First-principles data

crystal & space group & functional & result \\
\hline
La₂RhPd & P2₁/m & r2SCAN & mean La Bader volume 22.8 Å^3; mean Rh Bader volume 26.6 Å^3; mean Pd Bader volume 26.5 Å^3 \\
La₂O₂(SO₄) & I4̄2m & r2SCAN & mean La Bader volume 19.5 Å^3; mean S Bader volume 3.4 Å^3; mean O Bader volume 15.2 Å^3 \\
Ca2Sb3 & Pnna & r2SCAN+rVV10 & mean Ca Bader volume 15.1 Å^3; mean Sb Bader volume 38.6 Å^3 \\
Mg₃Ag₃Zn₂Ga & P6̄2m & r2SCAN & mean Mg Bader volume 6.3 Å^3; mean Ag Bader volume 23.7 Å^3; mean Zn Bader volume 18.5 Å^3; mean Ga Bader volume 26.8 Å^3 \\
TlVI₄ & P1̄ & r2SCAN+U+rVV10 & mean Tl Bader volume 33.1 Å^3; mean V Bader volume 11.9 Å^3; mean I Bader volume 43.8 Å^3 \\
Ca₃V₂O₈ & C2/m & r2SCAN & mean Ca Bader volume 12.1 Å^3; mean V Bader volume 7.2 Å^3; mean O Bader volume 14.7 Å^3 \\
La₃MgCu₂ & P4/mmm & r2SCAN & mean La Bader volume 26.8 Å^3; mean Mg Bader volume 29.1 Å^3; mean Cu Bader volume 25.3 Å^3 \\
CsK2IBr4 & C2/c & r2SCAN+rVV10 & mean Cs Bader volume 41.5 Å^3; mean K Bader volume 23.2 Å^3; mean I Bader volume 47.0 Å^3; mean Br Bader volume 46.2 Å^3 \\
Rb₇TeCl₅ & Cmcm & r2SCAN+rVV10 & mean Rb Bader volume 30.3 Å^3; mean Te Bader volume 69.0 Å^3; mean Cl Bader volume 40.2 Å^3 \\
Pb2Hg4O(NO3)6 & Fd-3m & r2SCAN & mean Pb Bader volume 21.3 Å^3; mean Hg Bader volume 24.5 Å^3; mean N Bader volume 5.7 Å^3; mean O Bader volume 14.7 Å^3 \\
TmCo3B2 & P6/mmm & r2SCAN & mean Tm Bader volume 13.1 Å^3; mean Co Bader volume 11.1 Å^3; mean B Bader volume 8.3 Å^3 \\
ScTaRuRh & F4̄3m & r2SCAN & mean Sc Bader volume 9.4 Å^3; mean Ta Bader volume 14.7 Å^3; mean Ru Bader volume 20.2 Å^3; mean Rh Bader volume 19.7 Å^3 \\